First-principles data

SrCu2Al3 in Cmcm, Ga substituting for Al (7-fold site), 1 in 12 | DFT-HSE06 | substitution energy -0.10 eV
Rb2LiAs in Cmcm, (010) facet, 16.4 Å thin film | DFT-r2SCAN | CBM depth below vacuum 2.21 eV
Pt3Zn2 in P4/mmm, (110) surface, 6.0 Å film | MACE-MPA-0 (machine-learned potential) | surface formation energy 1.54 J/m^2
KAgReBr3Cl3 in P1 | MACE-MPA-0 (machine-learned potential) (remark: doubtful: it relaxed to a cell whose proportions differ from the given one's by over 8%) | polycrystalline shear wave velocity 1.017 km s⁻¹ | Debye temperature derived from elastic moduli 105.4 K
SrCaMo2O8 in I-4m2, neutral Mo vacancy (site 2 of 2), 36-atom cell | DFT-HSE06 | calculated largest energy gap near the Fermi level 2.973 eV | calculated HOMO-LUMO energy gap ΔE_HL 2.973 eV | total spin moment m_s of the cell 6 μB | highest spin magnetic moment among all atomic sites 1.419 μB
Rb2ZnTe2 in Ibam | DD-RSH-CAM | calculated largest energy gap near the Fermi level 3.591 eV | calculated HOMO-LUMO energy gap ΔE_HL 3.591 eV
ScZr2Zn3 in P4/mmm, (101) surface, 12.4 Å film | DFT-PBEsol | electron work function 3.69 eV
B₅N₃P₂ in Imm2, no. 44, Zn dopant on a B site (next to 4 N), 1 in every 35 substituted | TM (remark: doubtful: it includes the strain energy of another functional's geometry) | substitution energy 1.18 eV
ZnReF6 in R-3 | vdW-DF-cx+U+SOC | highest spin magnetic moment among all atomic sites 2.382 μB | maximum absolute m_orb over all atomic sites 0.152 μB
LaPbSbO6 in P312, neutral copper interstitial (Cu_i), pure-element reservoirs, 27-atom supercell | DFT-PBEsol | formation energy 1.45 eV
RuZn2Si in P63/mmc, (10-10) facet, 10.3 Å thin film | DFT (LDA) (remark: doubtful) | DOS within ~0.2 eV of E_F 0.441 states/eV per atom
Zr6IrSn2 in P-62m, As substituting for Sn, 1 in 6 | DFT-r2SCAN | cell parameter a 7.938 Å | cell length c 3.576 Å | ⟨d_NN⟩ (dopant site, 9-fold coordination) 2.906 Å | change in average atomic volume -1.505 %
Ca2Au3Ag in Fmmm | DFT-r2SCAN | ρ 9.444 g cm⁻³ | mean NN distance 2.871 Å | cell parameter a 7.187 Å | lattice constant b 9.412 Å | cell length c 16.20 Å | mean nearest-neighbour (NN) distance of calcium for a coordination number of 12 3.250 Å
La3PSe2 in C2/m, neutral phosphorus interstitial (P_i), 36-atom host supercell | DFT-r2SCAN | DOS within ~0.4 eV of E_F 0.427 states/eV per atom
Mg2RhAl3 in R-3m, cobalt dopant on a rhodium site (Co_Rh), 1 out of 4 | MACE-MPA-0 (machine-learned potential) | substitution energy 1.39 eV
Ca, (0001)-oriented film, ~13 Å thick | DFT-PBEsol | cell parameter a 3.841 Å | mean NN distance 3.825 Å | thickness t measured between outermost atomic centres 9.449 Å
UOs2Si2 in C2/m, neutral osmium monovacancy (V_Os), pure-element reservoirs, 30-atom supercell | DFT-PBEsol | formation energy 1.83 eV
V2MoSe6 in C2/m, freestanding sheet, 1-layer | rVV10 (remark: doubtful: the average over energy may be far from the value at the Fermi level itself, and can even change the other way) | DOS within ~0.2 eV of E_F 0.385 states/eV per atom
Ti2FeCoSb2 in R3m, (11-20) facet, 6.2 Å thin film | DFT-r2SCAN (remark: doubtful) | highest spin magnetic moment among all atomic sites 2.740 μB
MgNi4O8 in R-3m, sulfur dopant on an oxygen site (S_O) (3-fold site), 1 out of 16 | DFT-r2SCAN (remark: not the ground state) | cell parameter a 5.718 Å | cell length c 14.48 Å | ⟨d_NN⟩ (dopant site, 3-fold coordination) 2.179 Å | change in average atomic volume 1.781 %
NiCuAl2 in R3m, (11-20) facet, 8.2 Å thin film | SOGGA | DOS within ~0.2 eV of E_F 0.569 states/eV per atom
Ag4Cu3 in R3m, neutral copper monovacancy (V_Cu) (site 1 of 3), 28-atom host supercell | DFT-r2SCAN | DOS within ~0.4 eV of E_F 0.268 states/eV per atom
ordered In0.8Al0.2As0.6Sb0.4 in R3m, (11-20) facet, 6.5 Å thin film | DFT-r2SCAN | ionization energy 5.10 eV
HfSn3S2Se6 in Pm, tellurium dopant on a sulfur site (Te_S) (next to 3 Sn), 1 out of 8 | B1WC (remark: doubtful) | calculated largest energy gap near the Fermi level 0.444 eV | calculated HOMO-LUMO energy gap ΔE_HL 0.444 eV